PBEsol+D3(BJ) gives AuAg$_{2}$Bi$_{4}$ (space group C2/m) (lattice fixed to that of AuAg$_{2}$Sn$_{4}$) a calculated energy gap of 0.0 eV.

LAK gives MgTaBi (space group P4/nmm) a mean atomic volume of 23 Å^3/atom.

vdW-DF3-opt1 gives TiMnIrGe (space group F$\bar{4}$3m) a Voigt–Reuss–Hill shear modulus of 102.1 GPa, a Hill Young's modulus E$_{H}$ of 268.0 GPa, an elastic stiffness coefficient c$_{11}$ of 381.7 GPa, an elastic stiffness coefficient c$_{12}$ of 166.0 GPa, an elastic stiffness coefficient c$_{44}$ of 98.46 GPa and a Hill-averaged Poisson ratio of 0.312.

evGW0@r2SCAN gives C$_{34}$H$_{44}$ (space group P$\bar{1}$) (at a pressure of 3 GPa) a calculated energy gap of 3.1 eV.

HISS predicts that Au$_{4}$Cu$_{3}$ (space group I4/mmm) (remark: doubtful: it relaxed to a cell whose proportions differ from the given one's by over 8%) has a DOS within ~0.2 eV of E$_{F}$ of 0.210 states/eV per atom.

r2SCAN+rVV10 predicts that Zr$_{5}$Pt$_{4}$Au (space group P4/mmm) has an E$_{form}$ of -0.9 eV per atom.

rVV10 predicts that La$_{2}$GeBr$_{2}$ (space group R$\bar{3}$m) has an elastic stiffness coefficient c$_{33}$ of 32.13 GPa, an elastic stiffness coefficient c$_{44}$ of 11.48 GPa and a Hill-averaged Poisson ratio of 0.272.

r2SCAN+D3(BJ) gives HfSnS4 (space group C2/m) a mean atomic volume of 23 Å^3/atom.

r2SCAN+rVV10 predicts that TaSn$_{4}$S$_{8}$Se$_{2}$ (space group P3m1) has a crystallographic density D$_{x}$ of 5.172 g/cm³, an average nearest-neighbour interatomic distance of 2.569 Å, a lattice parameter along the a axis of 3.635 Å, a c-axis lattice parameter of 30.03 Å and an average nearest-neighbor distance at the 6-coordinate Ta site of 2.573 Å.

DFT-LDA predicts that YTiAu$_{6}$ (space group Pmm2) has a DOS within ~0.2 eV of E$_{F}$ of 0.529 states/eV per atom.

DFT (PBEsol) predicts that RbPbBr3 (space group Pnma) has a calculated smallest valence-to-conduction band gap at the same k-point of 2.789 eV.

r2SCAN meta-GGA gives Sc$_{2}$Zn$_{5}$Ga (space group Amm2) a mean atomic volume of 16 Å^3/atom.